Simulation summary

Task: estimate the DFT (PBEsol) result for PtRh7 [Fmm2, orthorhombic].
Answer: mean density of states in a window of roughly ±0.2 eV centred on EF 1.687 states/eV per atom

Q: What does EAM (force field) give for Mg2Pd5Ag3Au2 [Cm] (at 5 GPa)?
A: The mean atomic volume is 15.9 A^3/atom.

Task: estimate the rev-vdW-DF2 result for Hf3SSe3Te2 [Cm, monoclinic] (+0.8% biaxial strain in the (100) plane).
Answer: mean atomic volume 26.5 A^3/atom

Q: What does HSE06+D3 give for Ga2In4SSe5 [P3m1, trigonal] (-2.4% uniaxial strain along [1-100])?
A: The unit cell dimension a is 3.838 angstrom, the ρ is 5.207 g/cm^3, the ⟨dNN⟩ is 2.542 angstrom, the minimum first-shell distance around S is 2.504 angstrom and the maximum distance from S to its first-shell neighbors is 2.517 angstrom.